Simulation summary

Formula, Method, Remark, Reaction threshold energy from thermochemistry at 0 K [eV]
gas-phase dissociative electron attachment e⁻ + Si(OEt)2 → Si(OEt) + OEt⁻, CCSD(T)//ωB97X-D3(BJ), not checked against measurements, 3.16